First-principles data

| Crystal | Space group | Functional | Formation energy [eV per atom] |
|---|---|---|---|
| Sc6Co5Rh | Cmmm | r2SCAN | -0.42 |
| triclinic potassium zirconium chloride KZrCl₁₄ | P1, #1 | r2SCAN+rVV10 | -1.02 |
| KSrCoBr5 | C2/c | r2SCAN+U+rVV10 | -1.61 |
| Zr5AuBi3 | P63/mcm | r2SCAN | -0.55 |
| GdOs2CP | Cmcm | r2SCAN | -0.56 |
| orthorhombic cesium potassium aluminum antimonide Cs₂KAlSb₂ | Ibam, #72 | r2SCAN+rVV10 | -0.62 |
| tetragonal La₃MgZn₂ intermetallic | P4/mmm, #123 | r2SCAN | -0.26 |
| monoclinic Y₂C₂Te | C2/c, #15 | r2SCAN | -0.92 |
| orthorhombic niobium iridium boride NbIrB₃ | Cmcm, #63 | r2SCAN | -0.53 |
| monoclinic CsC₃ON₃ | P2₁/c, #14 | r2SCAN | -0.03 |
| triclinic C₂₀H₂₂N₄O₆S₂ | P1̄, #2 | r2SCAN+rVV10 | -0.21 |
| hexagonal neodymium cobalt boride Nd₂Co₇B₃ | P6/mmm, #191 | r2SCAN | -0.22 |